Within DFT-PBEsol, TaNb3N4 in P-6m2 (+1.5% uniaxial strain along [0001]) is found to have a mean transverse strain of -0.264 %. Within DFT-PBE, Hf2NbTiO8 in P-42m (+1.6% uniaxial strain along [001]) is found to have a mean transverse strain of -0.412 %.